Within DD-r2SCANH, C4H11NO2 in P21/c (at a pressure of 4.5 GPa) is found to have a calculated band gap E_g of 8.99 eV.

Si7GeSn6 in Imm2 (at a pressure of 2 GPa) was studied in GGA-PBEsol, where its volume per atom equals 25.2 A^3/atom.